Simulation summary

Task: estimate the PBE result for ordered WGe0.6Si1.4 in No. 42.
Answer: average DOS within approximately ±0.4 eV of the Fermi level 0.177 states/eV per atom

Task: estimate the PBEsol result for Co3Ni2Cu3Al8 in No. 25.
Answer: average DOS within approximately ±0.4 eV of the Fermi level 0.388 states/eV per atom, spin polarization ratio near the Fermi energy 4.29 % and largest single-site spin moment (m_max) 0.403 μ_B

Task: estimate the LDA result for AlB7N7P in Imm2 (remark: doubtful).
Answer: average DOS within approximately ±0.4 eV of the Fermi level 0.051 states/eV per atom

Task: estimate the PBE result for ordered Hf0.4Zr0.6Se2 in No. 139 (remark: doubtful).
Answer: average DOS within approximately ±0.4 eV of the Fermi level 0.408 states/eV per atom

Q: What does PBEsol give for Ta5V2C6Si in R3m (+2% biaxial strain in the (0001) plane)?
A: The average DOS within approximately ±0.4 eV of the Fermi level is 0.474 states/eV per atom, the E(ε) − E(0) is 14.16 meV/atom and the average in-plane stress (σxx + σyy)/2 (tensile > 0) is 9.887 GPa.

Task: estimate the PBE result for ζ-FeZn13 (+3% shear strain between [100] and [010]).
Answer: average DOS within approximately ±0.4 eV of the Fermi level 0.296 states/eV per atom

Q: What does PBE give for WTiNb2O8 in No. 6 (+1% uniaxial strain along [001])?
A: The average DOS within approximately ±0.4 eV of the Fermi level is 0.469 states/eV per atom.

Q: What does rev-vdW-DF2 give for Nb2WMoS8 in No. 187 (remark: doubtful)?
A: The average DOS within approximately ±0.4 eV of the Fermi level is 0.361 states/eV per atom.

Task: estimate the AM05 result for Hf2NbCr2C5 in No. 160 (no spin).
Answer: average DOS within approximately ±0.4 eV of the Fermi level 0.537 states/eV per atom

Q: What does PBE give for TiTaHfAl9 in Fmm2?
A: The average DOS within approximately ±0.4 eV of the Fermi level is 0.318 states/eV per atom.

Q: What does PBEsol give for Sb2S in Cmce (at 4 GPa)?
A: The average DOS within approximately ±0.4 eV of the Fermi level is 0.459 states/eV per atom.

Q: What does PBEsol give for ordered WGe0.25Si1.75 in No. 6 (+1.6% biaxial strain in the (001) plane, other dimensions held)?
A: The average DOS within approximately ±0.4 eV of the Fermi level is 0.165 states/eV per atom.

Q: What does r2SCAN give for PtHgIn in No. 156 (P3m1 order with 67% unlike pairs)?
A: The average DOS within approximately ±0.4 eV of the Fermi level is 0.373 states/eV per atom.

Q: What does PBE give for CoNi3Si8 in No. 12 (+0.5% uniaxial strain along [010])?
A: The average DOS within approximately ±0.4 eV of the Fermi level is 0.197 states/eV per atom.

Q: What does revPBE give for Au3CuSn4 in No. 51 (+3% uniaxial strain along [001])?
A: The average DOS within approximately ±0.4 eV of the Fermi level is 0.361 states/eV per atom.

Task: estimate the PBE+D3(BJ) result for HfVS4 in No. 12 (spins alternating (110) planes) (remark: doubtful).
Answer: average DOS within approximately ±0.4 eV of the Fermi level 0.563 states/eV per atom

Task: estimate the PBE result for RhPtO4 in No. 47.
Answer: average DOS within approximately ±0.4 eV of the Fermi level 0.575 states/eV per atom

Task: estimate the r2SCAN+D3(BJ) result for TiSn3Se8 in No. 10 (+1.5% biaxial strain in the (100) plane).
Answer: average DOS within approximately ±0.4 eV of the Fermi level 0.231 states/eV per atom, E(ε) − E(0) 4.272 meV/atom and average in-plane stress (σxx + σyy)/2 (tensile > 0) 1.692 GPa

Task: estimate the LDA result for Ta3Mo3C4 in No. 156.
Answer: average DOS within approximately ±0.4 eV of the Fermi level 0.478 states/eV per atom

Task: estimate the PBE result for Sr3Hf2TaO9 in No. 164.
Answer: average DOS within approximately ±0.4 eV of the Fermi level 0.177 states/eV per atom

Q: What does PBEsol give for Li6CoMnN4 in No. 23 (-1.5% biaxial strain in the (001) plane) (remark: doubtful)?
A: The average DOS within approximately ±0.4 eV of the Fermi level is 0.389 states/eV per atom, the E(ε) − E(0) is 4.564 meV/atom and the average in-plane stress (σxx + σyy)/2 (tensile > 0) is -5.345 GPa.

Task: estimate the LDA result for Ta3WSi2 in No. 5 (+3.6% shear strain between [001] and [010]).
Answer: average DOS within approximately ±0.4 eV of the Fermi level 0.633 states/eV per atom

Task: estimate the LDA result for PbHfCSn in No. 156.
Answer: average DOS within approximately ±0.4 eV of the Fermi level 0.411 states/eV per atom

Task: estimate the PBEsol result for super-Cmcm indium(III) antimonide (+1.6% uniaxial strain along [001]).
Answer: average DOS within approximately ±0.4 eV of the Fermi level 0.379 states/eV per atom, E(ε) − E(0) 1.482 meV/atom and longitudinal stress in uniaxial tension (+) or compression (−) 0.924 GPa